DFT results

Within r²SCAN, the Sr_{Hf}-V_{O} associate in monoclinic hafnium dioxide (P21/c, No. 14) (on the O site with 3 Hf neighbours at a mean 2.08 Å, net spin 1 μB at charge -1 and 0 μB at charge -2) (remark: this method missed its lab check) is found to have a (-/2-) level relative to the valence band maximum of 4.20 eV and a (-/2-) level's depth below the conduction band minimum of 0.39 eV.
Within r2SCAN on HSE06 geometries, W on Zr's site in monoclinic ZrO2 (P21/c) (charge +1, spin 1/2, about C1 symmetry, nucleus: O with 1 W at 2.04 Å and 3 Zr at 2.19 to 2.33 Å, 2.04 Å from the atom with the most spin) (remark: in a test radical the isotropic part was over 25% off the all-electron value) is found to have a ¹⁷O A_iso of -1.47 MHz and a ¹⁷O dipolar hyperfine coupling T (A∥ = a_iso + 2T) of -3.03 MHz.
Within RPBE on r2SCAN geometries, one impact of a neutral 25 eV F atom on reconstructed amorphous SiO2 with F (incident along the normal, on a line that passes 0.56 Å from F 1.4 Å below the top and 0.92 Å from Si 2.3 Å below the top, slab at 0 K, at the moment of the greatest force on the projectile) (remark: not checked against measurements; one trajectory, not a mean; a learned potential made the glass) is found to have a potential energy V (zero for the slab at rest with the projectile far away) of 10.48 eV.
Within r2SCAN+rVV10, one Ar atom in amorphous CaMgSi2O6 (at one cell's lowest site, centred 1.71 Å from the nearest atom of the undisturbed glass, closest contact Ar to O 2.68 Å) (remark: not checked against measurements; a learned potential made the glass; bonds of the glass change) is found to have a dissolution energy (referenced to the free gas, negative if favorable) of 0.73 eV and a zero-point vibrational energy (ZPVE) correction to the solution energy of 0.03 eV.